ZnEt2 adsorbed on hydroxylated tetragonal SrTiO3(001), SrO-ended, with 3.3 OH that bridge two Sr and 3.3 lattice OH per nm², coverage 0.83 per nm², intact | r²SCAN+rVV10 (remark: the real surface's reconstruction is left out; the surface is metastable, as it has a lower form; a bond of the surface opens) | deformation energy of the surface: 0.58 eV | deformation energy of the adsorbate: 0.99 eV | interaction energy of the deformed adsorbate and surface: -3.39 eV | nonlocal dispersion term of the adsorption energy: -0.53 eV
Ti(NMe2)4 adsorbed on a free monolayer of WS2, intact molecule, surface coverage 0.72 nm^-2 | r²SCAN+rVV10 | deformation energy of the surface: 0.00 eV | deformation energy of the adsorbate: 0.04 eV | interaction energy of the deformed adsorbate and surface: -0.71 eV | nonlocal dispersion term of the adsorption energy: -0.57 eV
aniline adsorbed on GaN(10-10), with one F on each top Ga and one H on each top N, intact molecule, surface coverage 1.01 nm^-2 | r²SCAN+rVV10 | deformation energy of the surface: 0.15 eV | deformation energy of the adsorbate: 0.02 eV | interaction energy of the deformed adsorbate and surface: -1.13 eV | nonlocal dispersion term of the adsorption energy: -0.39 eV
acetic acid adsorbed on bare anatase TiO2(001), intact molecule, surface coverage 0.78 nm^-2 | r²SCAN+rVV10 (remark: the real surface's reconstruction is left out; the surface is metastable, as it has a lower form; at best metastable, as a reacted form is lower in r2SCAN+rVV10; a bond of the surface opens) | deformation energy of the surface: 1.65 eV | deformation energy of the adsorbate: 2.64 eV | interaction energy of the deformed adsorbate and surface: -6.46 eV | nonlocal dispersion term of the adsorption energy: -0.23 eV
WCl₆ adsorbate on a bare m-HfO₂(1̄11) slab, intact molecule, surface coverage 0.76 nm^-2 | r²SCAN+rVV10 (remark: at best metastable, as a reacted form is lower in r2SCAN+rVV10; a bond of the surface opens) | deformation energy of the surface: 2.63 eV | deformation energy of the adsorbate: 3.48 eV | interaction energy of the deformed adsorbate and surface: -7.82 eV | nonlocal dispersion term of the adsorption energy: -0.73 eV
C₂H₄ adsorbed on the hydroxylated (0001) surface of wurtzite ZnO with 5.6 bridging OH per nm², intact molecule, surface coverage 0.92 nm^-2 | r²SCAN+rVV10 (remark: the slab has an unscreened polarization field; a bond of the surface opens) | deformation energy of the surface: 1.87 eV | deformation energy of the adsorbate: 3.34 eV | interaction energy of the deformed adsorbate and surface: -5.87 eV | nonlocal dispersion term of the adsorption energy: -0.19 eV | zero-point energy change on adsorption: 0.11 eV | highest harmonic wavenumber of the adsorbate: 3029 cm-1